DFT results

compound  symmetry  method  remark  formation energy referenced to the Fm-3m phases of SnTe and SnSe [meV/atom]
SeSn₄Te₃  Pm-3m, No. 221  DFT-PBE  doubtful: the cell and its end members may not have kept one structure  20.92